First-principles data

MgSc₂SiO₆ [R3̄, No. 148] / DFT (r2SCAN) / total (electronic + ionic) dielectric constant 16
W2Mo2Si5Ge3 [I4mm] / DFT-PBEsol / polycrystalline P-wave velocity 6.999 km s⁻¹ / polycrystalline transverse sound velocity 4.420 km s⁻¹ / θD from the mean sound velocity 602.3 K
MgMn₅SSe₅ [Cm, No. 8] / DFT (r2SCAN) (remark: not the ground state) / magnetic moment per atom 2.1 μB/atom
MgYZn2 [Fm-3m] / hybrid DFT (HSE06) / mean atomic volume 20 Å³ per atom
GeHfO₄ [P2₁/c, No. 14] / WC / calculated minimum vertical band gap 2.453 eV
ThOsH6 [R-3m] / DFT-PBEsol / total (electronic + ionic) dielectric constant 42
V₃N [P6₃22, No. 182] / r2SCAN+rVV10 / mean atomic volume 11 Å³ per atom
Sr₂Au₃Ge [R3̄m, No. 166], ε_biax = +0.75% in the (0001) plane / DFT-PBEsol / frequency of the lowest Γ-point optical mode (negative values denote imaginary frequencies) 42.39 1/cm